{"formula": "monoclinic Lu3YSb2Se2", "sg": "Cm", "case": "keeping the YLu3Sb2Te2 lattice", "xc": "GGA-PBEsol", "remark": "without LO-TO splitting", "highest zone-center phonon frequency [cm-1]": 155}
{"formula": "tetragonal InSc2Ag", "sg": "P4/mmm", "xc": "GGA-PBEsol", "remark": "without LO-TO splitting", "highest zone-center phonon frequency [cm-1]": 238}
{"formula": "tetragonal BiMgRb", "sg": "P4/nmm", "xc": "HSE", "remark": "without LO-TO splitting", "highest zone-center phonon frequency [cm-1]": 245}
{"formula": "Pd7In", "sg": "I4/mmm", "xc": "r²SCAN", "remark": "without LO-TO splitting", "highest zone-center phonon frequency [cm-1]": 208}
{"formula": "monoclinic AlBN2", "sg": "Pm", "case": "+2% strain applied along the [100] axis", "xc": "r²SCAN+rVV10", "remark": "without LO-TO splitting", "highest zone-center phonon frequency [cm-1]": 1421}
{"formula": "rhombohedral AlGaPSb", "sg": "R3m", "xc": "LDA", "remark": "without LO-TO splitting", "highest zone-center phonon frequency [cm-1]": 385}
{"formula": "orthorhombic Pt2Ta", "sg": "Immm", "xc": "GGA-PBEsol", "remark": "without LO-TO splitting", "highest zone-center phonon frequency [cm-1]": 173}
{"formula": "rhombohedral In4NAs3", "sg": "R3m", "xc": "GGA-PBEsol", "remark": "without LO-TO splitting", "highest zone-center phonon frequency [cm-1]": 485}
{"formula": "tetragonal BaHN", "sg": "I4mm", "xc": "SevenNet-l3i5 (machine-learned potential)", "remark": "without LO-TO splitting", "highest zone-center phonon frequency [cm-1]": 2989}
{"formula": "rhombohedral CaBaF2", "sg": "R-3m", "xc": "r²SCAN", "remark": "without LO-TO splitting", "highest zone-center phonon frequency [cm-1]": 313}
{"formula": "tetragonal Ru2La2GeSi", "sg": "P4mm", "case": "external pressure of 6 GPa", "xc": "r²SCAN", "remark": "without LO-TO splitting", "highest zone-center phonon frequency [cm-1]": 359}
{"formula": "rhombohedral Li2CsSb", "sg": "R-3m", "xc": "LDA", "remark": "without LO-TO splitting", "highest zone-center phonon frequency [cm-1]": 411}
{"formula": "Sc6Bi2SbS3", "sg": "C2/m", "case": "+1.6% uniaxial strain along [010], other dimensions held", "xc": "MACE-MPA-0 (machine-learned potential)", "remark": "without LO-TO splitting", "highest zone-center phonon frequency [cm-1]": 279}
{"formula": "rhombohedral CoLaH6", "sg": "R-3m", "xc": "LDA", "remark": "without LO-TO splitting", "highest zone-center phonon frequency [cm-1]": 1951}
{"formula": "rhombohedral Hg2Zn3Te5", "sg": "R3m", "xc": "GGA-PBEsol", "remark": "without LO-TO splitting", "highest zone-center phonon frequency [cm-1]": 191}
{"formula": "monoclinic AgKO2", "sg": "C2/c", "case": "under biaxial strain of +0.5% in the (001) plane", "xc": "GGA-PBEsol", "remark": "without LO-TO splitting", "highest zone-center phonon frequency [cm-1]": 590}
{"formula": "triclinic HgAg2Br2I2", "sg": "P1", "case": "under biaxial strain of -0.75% in the (010) plane", "xc": "GGA-PBEsol", "remark": "without LO-TO splitting", "highest zone-center phonon frequency [cm-1]": 148}
{"formula": "AgCuCdSnSeS3", "sg": "P1", "xc": "r²SCAN", "remark": "without LO-TO splitting", "highest zone-center phonon frequency [cm-1]": 316}
{"formula": "monoclinic Zn5S2SeTe2", "sg": "Cm", "case": "under biaxial strain of -2% in the (001) plane", "xc": "Stillinger-Weber (force field)", "remark": "without LO-TO splitting", "highest zone-center phonon frequency [cm-1]": 441}
{"formula": "tetragonal NiFe5", "sg": "P4/mmm", "case": "+3% strain applied along the [001] axis", "xc": "r²SCAN", "remark": "not the ground state; without LO-TO splitting", "highest zone-center phonon frequency [cm-1]": 270}
{"formula": "monoclinic ZrCu2Te3", "sg": "C2/m", "case": "external pressure of 4 GPa", "xc": "GGA-PBEsol", "remark": "without LO-TO splitting", "highest zone-center phonon frequency [cm-1]": 251}
{"formula": "tetragonal SnZn3SeTe3", "sg": "P4/mmm", "xc": "GGA-PBEsol", "remark": "without LO-TO splitting", "highest zone-center phonon frequency [cm-1]": 182}
{"formula": "hexagonal PF5", "sg": "P63/mmc", "case": "external pressure of 1.5 GPa", "xc": "rVV10", "remark": "without LO-TO splitting", "highest zone-center phonon frequency [cm-1]": 939}
{"formula": "monoclinic Pb2Tl2S3", "sg": "C2/m", "case": "under biaxial strain of -2% in the (001) plane", "xc": "rVV10", "remark": "without LO-TO splitting", "highest zone-center phonon frequency [cm-1]": 240}
{"formula": "monoclinic Be2Si2P3Sb", "sg": "C2", "xc": "N12", "remark": "without LO-TO splitting", "highest zone-center phonon frequency [cm-1]": 639}
{"formula": "tetragonal Ag2BaP2", "sg": "I4/mmm", "case": "keeping the BaCu2P2 lattice", "xc": "r²SCAN", "remark": "without LO-TO splitting", "highest zone-center phonon frequency [cm-1]": 238}
{"formula": "rhombohedral Mo2O3", "sg": "R-3c", "case": "uniaxial strain ∥ [11-20]: +1.5%, transverse dimensions constant", "xc": "r²SCAN", "remark": "without LO-TO splitting", "highest zone-center phonon frequency [cm-1]": 703}
{"formula": "tetragonal AuPt5", "sg": "P4/mmm", "case": "under biaxial strain of -1.2% in the (001) plane", "xc": "BEEF-vdW", "remark": "without LO-TO splitting", "highest zone-center phonon frequency [cm-1]": 167}
{"formula": "LaAsO4", "sg": "I41/amd", "xc": "r²SCAN", "remark": "without LO-TO splitting", "highest zone-center phonon frequency [cm-1]": 854}
{"formula": "H2AlI5", "sg": "P1", "xc": "PET-OMat-S+D3(BJ) (machine-learned potential)", "remark": "without LO-TO splitting", "highest zone-center phonon frequency [cm-1]": 1904}
{"formula": "Ta2Pb", "sg": "Cmcm", "xc": "r²SCAN", "remark": "without LO-TO splitting", "highest zone-center phonon frequency [cm-1]": 168}
{"formula": "orthorhombic Al4Sb3Se", "sg": "Pmm2", "case": "keeping the Sc4Sb3Se lattice", "xc": "HSE", "remark": "without LO-TO splitting", "highest zone-center phonon frequency [cm-1]": 250}